With r²SCAN+rVV10, we obtain for the etch step (*N)2(*NH)SiF + HF(g) + H2O(g) → (*N)2SiF2···*NH2 + H2O(g) (HF adding across the Si-N back bond (to *NH), with H2O as the proton's relay; biaxially strained by -4%) on β-Si3N4(0001) with 6.0 NH2 and 6.0 NH per nm² (1.38 nm² cell) a zero-point energy correction to the co-adsorption energy of the two reactant molecules of 0.14 eV.